When O3 on acac-precovered Ir(211) (1.6 acac/nm²) (1.82 nm² cell, acac: acetylacetonate) is calculated with rev-vdW-DF2 (remark: includes a transfer of charge that depends on the cell, and is probably overstated; an adsorbed state may be short-lived; only a state on top of the layer, and a chemisorbed one may have been missed; it may split as it lands; the layer has a lower arrangement that the search missed; the search may have missed a lower arrangement of the layer), the longest O-O bond length in the adsorbate is 1.33 Å.